Simulation summary

| compound | system | method | remark | result |
|---|---|---|---|---|
| amorphous SiO2 with 4.1 OH per nm² | surface Si atom (bonded to 3 O, and to C of the adsorbate; 3.5 Å below the adsorbate-free surface's top heavy atom) beside reacted AlEt3 (split into C4H10Al (on O) and C2H5 (on Si)), coverage 0.69 per nm² | r²SCAN+rVV10 | one small patch, and a learned potential made the glass; the surface is metastable, as it has a lower form; other products may be lower | minimum Si–O bond length 1.62 angstrom; Si-O bond length (max) 1.64 angstrom; d(Si–C_ads) 1.85 angstrom |
| Ru(0001) surface with a monolayer of hydrogen adsorbed at fcc hollow sites | Si atom (in C9H24NO3Si, which has no bond to the surface; bonded to 3 O and C) of reacted (3-aminopropyl)triethoxysilane (turned into C9H24NO3Si (with H from the slab, with no bond to the surface)), adsorbed at an areal density of 0.63/nm² | r²SCAN+rVV10 | other products may be lower | minimum Si–O bond length 1.62 angstrom; Si-O bond length (max) 1.65 angstrom; interatomic distance between bonded Si and C atoms 1.86 angstrom; height above the topmost non-hydrogen atom of the adsorbate-free surface 4.9 angstrom |